Calculated properties

According to MACE-MPA-0 (machine-learned potential), Ca7Ni4Sr (space group P1, no. 1) has a volume of 29.9 Å³ per atom. According to DFT (r2SCAN), GaNNb3 (space group Cmcm, no. 63) (+1.6% isotropic strain within the (001) plane) has a longest distance from Nb to its first shell of neighbours of 2.235 Å and a strain normal to the (001) plane of -1.136 %.